DFT results

| Compound | Method | Remark | Result |
|---|---|---|---|
| a single Pt adatom at a B step (with a triangular microfacet) of Ir(111) | transition-state theory on RPBE with r2SCAN+rVV10's prefactor | the same calculation in r2SCAN+rVV10 missed its lab check on barriers | terrace diffusion hop rate per path at 25 °C 4e+07 s⁻¹; terrace diffusion hop rate per path at 100 °C 3.4e+08 s⁻¹; terrace diffusion hop rate per path at 250 °C 3.9e+09 s⁻¹; terrace diffusion hop rate per path at 400 °C 1.5e+10 s⁻¹ |
| single adatom of Zn at a step of type A (square microfacet) on Au(111) | transition-state theory on RPBE with r2SCAN+rVV10's prefactor | the same calculation in r2SCAN+rVV10 missed its lab check on barriers | terrace diffusion hop rate per path at 25 °C 6.2e+10 s⁻¹ |
| single Fe adatom at a close-packed step on vicinal Rh(100) | transition-state theory on PBEsol | the same calculation in r2SCAN+rVV10 missed its lab check on barriers | terrace diffusion hop rate per path at 25 °C 0.00052 s⁻¹; terrace diffusion hop rate per path at 100 °C 0.80 s⁻¹; terrace diffusion hop rate per path at 250 °C 3400 s⁻¹; terrace diffusion hop rate per path at 400 °C 360000 s⁻¹ |